Dy₃NiGaSe₇ in No. 173; HSE (remark: 4f levels left out); calculated direct gap E_g^dir: 2.28 eV
Mg4AgIn5 in P4/mmm; r²SCAN; free-carrier plasma energy without interband screening: 8.02 eV; lowest of the three principal unscreened plasma energies: 6.72 eV; lowest bulk plasmon energy: 11.32 eV; −Re(ε)/Im(ε) at a wavelength of 633 nm: 0.88; solar absorptance at zero transmittance: 16 %; daylight transmittance of a 10 nm film: 14 %
Na₂MgThS₄ in No. 10; r²SCAN; mean net atomic charge of Na from Bader analysis: 0.86 e; mean net atomic charge of Mg from Bader analysis: 1.71 e; mean net atomic charge of Th from Bader analysis: 2.36 e; mean net atomic charge of S from Bader analysis: -1.45 e
α-VIr; r²SCAN; N_3d(E_F) of V in states/(eV·V atom): 0.57; N_5d(E_F) of Ir in states/(eV·Ir atom): 0.13